Simulation summary

When the N_Se–N_Se center in 2H-tungsten diselenide (2H polytype, at the measured lattice, charge 0, Cs symmetry) is calculated with r2SCAN, the d_avg(N–W) for the second of two defect N atoms (3 W neighbors) is 2.009 Å, the interatomic distance d_N–W averaged over 3 W atoms adjacent to one member of the defect's N pair is 2.009 Å and the net spin magnetic moment is 0 μ_B.